First-principles data

rhombohedral In7P5As2 (space group R3m); r2SCAN+rVV10 (remark: doubtful: it includes the strain energy of another functional's geometry); formation enthalpy: -0.3 eV per atom
rhombohedral Ba4N2HI (space group R-3m); GGA-PBEsol (remark: doubtful); orientationally averaged electronic relative permittivity ε_r,∞: 6.639; n_avg (long-wavelength limit, mean over directions): 2.577
trigonal Zr2SnPtS8 (space group P3m1); rVV10; atomic volume: 22 Å3/atom
tetragonal HfZrCuIn (space group I4/mmm), at 15 GPa; HSE06 hybrid DFT; calculated band gap E_g: 0.0 eV
monoclinic InAlS2 (space group C2/c); SG4; elastic Debye temperature θ_D: 205.2 K
Zn3S2Te (space group P3m1); PBEsol+D3(BJ); CBM effective mass: 0.14 mₑ
trigonal PtNiSi (space group P3m1), +3.6% uniaxial strain along [1-100], other dimensions held; GGA-PBEsol; electron-phonon coupling constant λ: 0.266; electronic mean free path ℓ at 300 K: 10.39 nm
TaPt (space group P4/mmm); BEEF-vdW; lowest Γ-point phonon frequency excluding acoustic modes (imaginary reported as negative): 112.1 cm-1
tetragonal Yb2ScInO (space group P4/mmm); GGA-PBEsol; lowest Γ-point phonon frequency excluding acoustic modes (imaginary reported as negative): 86.60 cm-1
cubic Zn2Ge (space group Fm-3m); N12-SX; calculated band gap E_g: 0.0 eV
triclinic Al2Ge4O11 (space group P-1), on the lattice of Al2Si4O11; HSE06+D3(BJ); lowest Γ-point phonon frequency excluding acoustic modes (imaginary reported as negative): 42.76 cm-1
Pb4Ge3Si3 (space group Imm2), on the lattice of Sn4Ge3Si3; r2SCAN meta-GGA; density of states N(E) averaged over approximately E_F ± 0.2 eV: 0.128 states/eV per atom
monoclinic RbNaSb2S4 (space group C2); r2SCAN meta-GGA; atomic volume: 29 Å3/atom
monoclinic Ni8SnGe (space group C2/m); r2SCAN meta-GGA; formation enthalpy: 0.1 eV per atom
trigonal SnBi4S7 (space group P-3m1); DFT-LDA; atomic volume: 24 Å3/atom
cubic Sc3Au (space group Pm-3n); GGA-PBEsol; atomic volume: 20 Å3/atom